Calculated properties

PBEsol run on W3Mo3Rh2 (P-4m2) (remark: doubtful) finished: electronic density of states near the Fermi level (within about 0.2 eV) = 1.062 states/eV per atom
SOGGA run on Zn3MgS3Se (#160), on the lattice of CdZn3S3Se finished: calculated minimum direct band gap = 1.918 eV
PBEsol+D3 run on AuCs3Br2 (#139) finished: lowest ω_opt(Γ) (< 0 if imaginary) = 16.93 cm⁻¹
HSE06 run on BiCu2LiS4 (#121) finished: formation enthalpy = -0.4 eV atom⁻¹
PET-OMAD-S (machine-learned potential) run on Ga3Sc2La (#123) finished: formation enthalpy = -0.6 eV atom⁻¹
MS1 run on Al3Rh2Mn (#123), +3% biaxial strain in the (110) plane finished: magnetic moment per atom = 0.4 μ_B/atom
mBJ run on delafossite YCuO2 (R-3m), +3% shear strain between [11-20] and [1-100] finished: calculated minimum direct band gap = 2.763 eV
r2SCAN run on ordered Hf2In0.5Ga0.5 (#12) finished: cell volume per atom = 21 Å³ per atom
LAK run on MoVSSe3 (#156) finished: largest on-site spin moment = 1.102 μ_B
r2SCAN run on LaSi2TaO8 (#119) (remark: without LO-TO splitting) finished: highest optical phonon frequency at Γ = 1053 cm⁻¹
PBEsol+DMFT run on antiperovskite tetramanganese nitride (#221) finished: largest local d moment surviving at long times in the paramagnet = 3.865 μ_B, highest instantaneous on-site magnetic moment of the d electrons = 3.955 μ_B
LDA run on Cu2Al3 (P-3m1), +3.6% shear strain between [11-20] and [0001] finished: calculated bandgap = 0.0 eV
PET-OMat-S (machine-learned potential) run on Mg2SrP2 (#139) (remark: without LO-TO splitting) finished: highest optical phonon frequency at Γ = 346 cm⁻¹
rVV10 run on In3GaS4 (R3m) finished: formation enthalpy = -0.6 eV atom⁻¹
LDA run on Zn2Cd2Mg2Te5S (#5) finished: electron effective mass = 0.10 m0
HSE06 run on Bi2CdTe2Se2 (#5), on the lattice of CdIn2Te2Se2 finished: calculated minimum direct band gap = 1.235 eV
PBEsol run on YRuIr (Imma), -3% biaxial strain in the (001) plane (remark: without LO-TO splitting) finished: highest optical phonon frequency at Γ = 263 cm⁻¹
HSE06 run on BAl6Sb6As (#160) finished: cell volume per atom = 27 Å³ per atom
vdW-DF-C09 run on KRb3Ag4Se4 (I4mm), +5.4% shear strain between [001] and [110] finished: calculated minimum direct band gap = 0.475 eV
HSE06 run on Nb6CN2 (#149) finished: formation enthalpy = -1.0 eV atom⁻¹
MACE-MPA-0 (machine-learned potential) run on AlV3 (#223), +0.75% uniaxial strain along [110] finished: lowest ω_opt(Γ) (< 0 if imaginary) = 76.39 cm⁻¹
r2SCAN run on Hg4CdSe4Te (#44) finished: lowest ω_opt(Γ) (< 0 if imaginary) = 14.47 cm⁻¹
PBEsol run on Ga5As4P (Imm2) (remark: doubtful) finished: static dielectric constant ε0 = 15
optB88-vdW run on Sr4GeS5 (#79) (remark: without LO-TO splitting) finished: highest optical phonon frequency at Γ = 236 cm⁻¹